DFT results

Ti replacing Hf in the TiN(001)/m-HfO₂(010)/TiN(001) MIM stack, 10.6 Å from the electrode's outer plane at interface 1, in the monoclinic HfO2, at a site bonded to 7 O, 9.4×10¹³ per cm² / r2SCAN (remark: one site in one model; not checked against measurements) / formation energy at the electrode's Fermi level (against hcp Ti and hcp Hf): 1.32 eV
interstitial O in a stack of orthorhombic Hf0.5Zr0.5O2 between TiN(111) electrodes with 5.6 more O per nm², 5.5 Å from the electrode's outer plane at interface 1, in the orthorhombic Hf0.5Zr0.5O2, 6.3×10¹³ per cm² / LAK (remark: one site in one model; only one void was searched; not checked against measurements) / formation energy with EF at the electrode Fermi level, relative to O₂ molecules: -4.11 eV
F on the O site of an amorphous HfO₂ film stacked between W(110) electrodes, 2.1 Å from the electrode's outer plane at interface 1, at a site bonded to 1 Hf + 3 W, 8.8×10¹³ per cm² / LAK (remark: one site in one model; the defect moves or rebonds away from this site; not checked against measurements) / E^f at EF of the metal electrode, vs. F₂ and O₂ molecules: -0.07 eV
Al replacing Si in the W(110) / a-SiO₂ / W(110) stack with 1.8 O atoms per nm² in excess, 3.0 Å from the electrode's outer plane at interface 1, in the amorphous SiO2, at a site bonded to 4 O, 8.8×10¹³ per cm² / LAK (remark: one site in one model; includes another atom's leaving its site; includes a wider rearrangement of the stack; not checked against measurements) / formation energy at the electrode's Fermi level (against fcc Al and Si): -2.25 eV
V_O in an W(110)/a-Al₂O₃/W(110) stack with 6.2 extra O atoms per nm², 7.9 Å from the electrode's outer plane at interface 2, in the amorphous Al2O3, at a site bonded to 3 Al, 8.8×10¹³ per cm² / r2SCAN (remark: one site in one model; includes a wider rearrangement of the stack; a lone defect's would differ; not checked against measurements) / formation energy with EF at the electrode Fermi level, relative to O₂ molecules: 5.91 eV / ΔE_scav for O from this site to an interstitial position in the bulk-like part of the electrode (< 0 favourable): 6.28 eV / O transfer energy from this site to the nearer interface (negative = favourable): 1.81 eV
Ta vacancy in a stack of monoclinic HfO2(001) between TaC(001) electrodes, in the electrode's outer plane at interface 1, at a site bonded to 5 C + 1 O, 7.5×10¹³ per cm² / LAK (remark: one site in one model; not checked against measurements) / formation energy at the electrode's Fermi level (against bcc Ta): 3.39 eV
interstitial C in a stack of amorphous Al2O3 between Mo(110) electrodes, 1.3 Å from the electrode's outer plane at interface 1, 8.9×10¹³ per cm² / r2SCAN (remark: one site in one model; includes a wider rearrangement of the stack; not checked against measurements) / formation energy at the electrode's Fermi level (against graphite): 0.09 eV
O_i defect in an MIM stack, Pt(111)/a-Al₂O₃/Pt(111), 1.2 Å from the electrode's outer plane at interface 1, 9.9×10¹³ per cm² / LAK (remark: one site in one model; run without spin; not checked against measurements) / formation energy with EF at the electrode Fermi level, relative to O₂ molecules: -0.92 eV